| Formula | Space group | Case | Method | Computed band-gap energy [eV] | experimental value |
|---|---|---|---|---|---|
| Ru2Cu2Co | Immm | on the lattice of Ru2Rh2Co | DFT-HSE06 | 0.00 | - |
| CdSb2 | #33 | - | DFT-HSE06 | 1.20 | - |
| Ba2RuTaO6 | #225 | - | DFT-PBEsol | 0.00 | - |
| Mo2SSe3 | #164 | on the lattice of Ti2SSe3 | DFT-HSE06 | 0.00 | - |
| VHfS3Se | #156 | - | HSE06+D3(BJ) | 0.00 | - |
| In2Ga2PAs3 | #156 | at 4 GPa | HSE12s | 0.84 | - |
| Sc3GeO | #221 | - | DFT-HSE06 | 0.00 | - |
| lithium metatantalate (LiTaO3) | #221 | - | optB88-vdW | 2.31 | LiTaO3 (R3c): band gap = 4.8 eV |
| Fr2TlInCl6 | #225 | - | DFT-HSE06 | 3.61 | - |
| Ag2In | C2/m | on the lattice of Mg2In | optPBE-vdW | 0.00 | - |
| Al2BAs2Sb | #44 | - | DFT-HSE06 | 1.48 | - |
| Pt6Zn2N | #123 | - | DFT-PBEsol | 0.00 | - |